Simulation summary

| Crystal | Case | Functional | Remark | Result |
|---|---|---|---|---|
| As vacancy near the interface of Al0.25Ga0.75As strained in-plane to the GaAs(001) lattice | 9.2 Å into the GaAs from interface 1, at a site bonded to 4 Ga, Fermi level at the VBM of GaAs, against grey As | HISS | one site in one model; the defect moves or rebonds away from this site; not converged with the cell's size; not checked against measurements | E_form(q = -2) 6.52 eV; E_form(q = -3) 7.34 eV |
| SiBrN(CH3)2 on Si-terminated HfSi(210) (b < c < a setting) | - | rev-vdW-DF2 | this method missed its lab check | E_f vs. CH4(g), NH3(g), SiH4(g), HBr(g) and H2(g) -0.98 eV |
| interstitial O in amorphous In-Zn oxide (In:Zn = 1:2) | mean over sites, Fermi level at the conduction band minimum, against ½O2 | r2SCAN | a learned potential made the glass; not checked against measurements, and a related check on crystals missed | E_form, charge state -2 -0.53 eV |
| interstitial H near the interfaces of the Si(110)/SiO2/HfO2 stack | 0.6 Å into the Si from interface 1, the upper (110) face of Si against SiO2, bonded to 1 Si at charge +1, bonded to 1 Si at charge -1, Fermi level at the VBM of Si, against H2 molecules | r2SCAN | one site in one model; not checked against measurements | E_form(q = +1) 0.48 eV; E_form(q = 0) 1.43 eV |
| near-interface V_Ga at Al2SiO5/GaN(0001) | depth 6.1 Å in GaN, interface 1, Ga-polar (0001) surface of GaN facing Al2SiO5, 4 N first neighbours, Fermi level at GaN VBM, relative to α-Ga | HISS | one site in one model; the defect moves or rebonds away from this site; a hybrid's energy for a metal is a doubtful reference; not checked against measurements | E_form(q = +2) 6.02 eV |
| Mo* on Si-terminated Mo3Si(110) pre-covered with 5.9 Si nm⁻² | surface cell area 1.35 nm² | optB88-vdW//rev-vdW-DF2 | the same calculation in rev-vdW-DF2 missed its lab check on clean surfaces; the surface itself rearranges | formation energy relative to Mo(s) 0.46 eV; ΔΔE_ads vs. clean surface (positive = weaker binding) -0.72 eV |
| V_O near the SiO2/relaxed Si0.75Ge0.25(001) interface | SiO2 (amorphous), 0.0 Å in from interface 1, site with silicon coordination 2, μe at the Si0.75Ge0.25 valence band top, energy referred to O2 molecules | r2SCAN | one site in one model; not checked against measurements | E_form(q = 0) 4.67 eV |
| interstitial chlorine in amorphous InGaZnO4 quenched at 270 K/ps | site where the defect resides as a chloride anion in charge state -1, Cl coordinated by Zn (2.38 Å), Zn (2.40 Å) and In (2.75 Å), Fermi level at the conduction band minimum, relative to ½Cl2 | HSE06 (relaxed in HSE06) | a learned potential made the glass; not checked against measurements; one site in one model | E_form, charge state -1 -0.97 eV |
| cyclo[CH2CH2CH2CHCHCH] adsorbed on Pt(111) | - | rev-vdW-DF2 | this method missed its lab check | E_f (vs. CH4(g), H2(g)) 3.81 eV |
| missing O atom near the interface of amorphous Y2O3 with amorphous SiO2 | depth 3.7 Å in a-Y2O3 from interface 1, site with 3 Y bonds, Fermi level at the a-Y2O3 valence-band maximum, referenced to O2 molecules | r2SCAN | one site in one model; a lower structure may be missing; not checked against measurements | E_form(q = +2) 0.02 eV |
| interstitial O near the interface of amorphous HfO2 on amorphous In3GaZn2O8 | 0.3 Å into the amorphous In3GaZn2O8 from interface 2, bonded to 1 Hf + 1 In + 1 O at charge 0, bonded to 2 Hf + 1 In at charge -2, Fermi level at the VBM of amorphous In3GaZn2O8, against O2 molecules | HISS | one site in one model; not checked against measurements | E_form(q = 0) 0.81 eV |
| cyclo[CH2CH2CH2CHCHCH] adsorbed on Ir(100) | - | optB88-vdW//rev-vdW-DF2 | the same calculation in rev-vdW-DF2 missed its lab check | E_f (vs. CH4(g), H2(g)) 3.54 eV |
| Mo(CH3C(CH2)(CH3)N)((CH3)3CN) adsorbed on Mo/Si-terminated tetragonal MoSi2(110) | - | r²SCAN+rVV10//rev-vdW-DF2 | the same calculation in rev-vdW-DF2 missed its lab check | formation energy relative to Mo(s), CH4(g), NH3(g) and H2(g) 5.47 eV |
| Al(CH3)2ClI on the Al/Cu-terminated η2-CuAl(001) surface, with a the longest and b the shortest cell axis | - | RPBE//rev-vdW-DF2 | the same calculation in rev-vdW-DF2 missed its lab check | formation energy w.r.t. Al(s) + CH4(g) + HCl(g) + HI(g) + H2(g) -1.82 eV |
| atomic C on mixed-terminated (Al/Co) CoAl(110) precovered with 14.3 Al/nm² | surface cell area 0.91 nm² | rev-vdW-DF2 | this method missed its lab check on clean surfaces; the surface itself rearranges | E_f (vs. CH4(g), H2(g)) 1.52 eV; ΔΔE_ads vs. clean surface (positive = weaker binding) 0.05 eV |
| CoCl on Si-terminated CoSi2(111) with a preadsorbed N(CH3)2 density of 3.6 × 10¹⁴ cm⁻² | surface cell area 1.12 nm² | rev-vdW-DF2 | this method missed its lab check on clean surfaces | formation energy E_f with respect to solid cobalt and gaseous HCl and H2 -1.51 eV; ΔΔE_ads vs. clean surface (positive = weaker binding) -0.34 eV |
| SiH3SiH2SiH2 on Si-terminated TaSi2(10-12) with 7.9 Br atoms per nm² preadsorbed | surface cell area 1.53 nm² | RPBE//rev-vdW-DF2 | the same calculation in rev-vdW-DF2 missed its lab check on clean surfaces; the surface itself rearranges; the layer rearranges into a higher form than its reference, and a lower one may exist; the layer has a lower arrangement that the search missed; may include a further rebuilding of the surface | E_f (vs. SiH4(g), H2(g)) 1.34 eV |
| Al vacancy near the interface of SiO2 on the polar faces of Al0.25Ga0.75N | 5.9 Å into the Al0.25Ga0.75N from interface 1, the metal face, (0001), of Al0.25Ga0.75N against SiO2, at a site bonded to 4 N, Fermi level at the VBM of Al0.25Ga0.75N, against fcc Al | HISS | one site in one model; the defect moves or rebonds away from this site; includes a wider rearrangement of the stack; not converged with the cell's size; an unsure charge correction; a hybrid's energy for a metal is a doubtful reference; not checked against measurements | E_form(q = +4) 5.31 eV |
| Ga_i near the a-Al2O3/a-InGa3Zn2O8 interface | 1.8 Å into the amorphous InGa3Zn2O8 from interface 1, bonded to 4 O at charge +3, bonded to 3 O + 1 Zn at charge +1, Fermi level at the VBM of amorphous InGa3Zn2O8, against α-Ga | HISS | one site in one model; includes a wider rearrangement of the stack; not converged with the cell's size; an unsure charge correction; its depth differs with its charge; a hybrid's energy for a metal is a doubtful reference; not checked against measurements | E_form(q = +3) -10.36 eV |
| substitutional In on an Al site near the amorphous Al2O3/amorphous In3GaZn2O8 interface | 4.5 Å into the amorphous Al2O3 from interface 2, at a site bonded to 5 O, Fermi level at the VBM of amorphous In3GaZn2O8, against tetragonal In and fcc Al | HISS | one site in one model; a hybrid's energy for a metal is a doubtful reference; not checked against measurements | E_form(q = 0) 4.22 eV |
| N on O's site near the interface of amorphous Al2O3 on amorphous InGaZnO4 | 0.6 Å into the amorphous InGaZnO4 from interface 2, at a site bonded to 1 Al + 1 Ga + 1 In, Fermi level at the VBM of amorphous InGaZnO4, against N2 molecules and O2 molecules | HSE06 | one site in one model; includes a wider rearrangement of the stack; not converged with the cell's size; an unsure charge correction; not checked against measurements | E_form(q = +3) 0.25 eV; E_form(q = +2) 1.88 eV |
| H_i in the interfacial region of SiO2 on Si(111) | 0.8 Å into amorphous SiO2 from interface 2, bonded to 1 O at charge +1 and to 1 Si at charge -1, EF at the Si VBM, H2 molecule reference | HSE06 | one site in one model; not checked against measurements | E_form(q = +1) 0.63 eV; E_form(q = -1) 2.10 eV |
| CNH2 adsorbed on the (10-11) facet of Ni2Al3 with Al as the terminating layer | - | optB88-vdW//rev-vdW-DF2 | the same calculation in rev-vdW-DF2 missed its lab check | E_form (ref. CH4(g), NH3(g), H2(g)) 0.93 eV |
| Zr(N(CH3)2)3Cp adsorbed on Si-terminated ZrSi2(021) (axes c < a < b) | - | RPBE//rev-vdW-DF2 | the same calculation in rev-vdW-DF2 missed its lab check | formation energy relative to gas-phase Zr(N(CH3)2)3Cp 0.45 eV; formation energy relative to Zr(s), CH4(g), NH3(g) and H2(g) 11.86 eV |